Q: What does r2SCAN+rVV10 give for an F atom (bonded to Ta, and to Ir of the surface; one of 2 alike) of intact adsorbed TaF5 on bare Ir(111) slab (coverage 0.98 per nm²)?
A: The d_F-Ta is 2.01 Å, the F(adsorbate)-Ir(surface) bond distance is 2.20 Å and the height relative to the topmost heavy atom of the surface before adsorption is 2.2 Å.